Simulation summary

TASK predicts that Ga$_{7}$P$_{4}$As$_{3}$ (R3m) has a directional harmonic mean hole mass ⟨1/m$_{h}$*⟩⁻¹ of 0.250 m_e.
DFT-r2SCAN predicts that Ca$_{3}$ScNSb$_{2}$ (Immm) has an atomic volume of 24 Å³ per atom.